Simulation summary

* monoclinic InGaO3 (Cm), uniaxial strain ∥ [001]: +1.6%: r2SCAN meta-GGA orientationally averaged effective hole mass (harmonic average) 1.952 m0, energy difference ΔE with respect to the unstrained lattice 1.451 meV atom⁻¹, uniaxial stress σ (positive in tension) 2.456 GPa
* monoclinic Cd3CuSn2O8 (Pm): DFT (PBEsol) total magnetic moment per atom 0.07 μB per atom
* B82 Ni2In: vdW-DF D(E) averaged from about 0.2 eV below to about 0.2 eV above E_F 0.678 states/eV per atom
* cubic BaSrNiWO6 (F-43m): r2SCAN meta-GGA a-axis length 7.989 Å, calculated density 7.339 g/cm³, avg. NN distance r_NN 2.122 Å, shortest Sr nearest-neighbour distance 2.826 Å, longest Sr–X distance (X = first-shell neighbor) 2.826 Å
* Sn2HfTiO6 (Amm2), on the lattice of Pb2HfTiO6: HSE06 hybrid DFT theoretical energy gap 3.00 eV
* GeSi2N4 (Pm), at 4.5 GPa: DFT (PBEsol) atomic volume 10.9 A^3/atom
* tetragonal Sr2NbSnO6 (I4/m): MACE-MPA-0 (machine-learned potential) E_form -2.62 eV/atom
* monoclinic HfGe2TiO8 (C2/m), biaxial ε_∥ = +2%, (010) plane: DFT (PBEsol) atomic volume 10.8 A^3/atom
* CaZrCo5Ni5 (Cmm2): DFT (PBE) total magnetic moment per atom 0.68 μB per atom
* trigonal SnGe2Se2Te (P-3m1): DFT (PBE) E_form -0.25 eV/atom
* orthorhombic Cd5ZnP2BiAs (Amm2): PET-MAD-S 1.6 (machine-learned potential) E_form -0.03 eV/atom
* cubic NbV (Pm-3m): DFT (PBE) (remark: without LO-TO splitting) highest-frequency Γ mode without LO–TO splitting 233 cm-1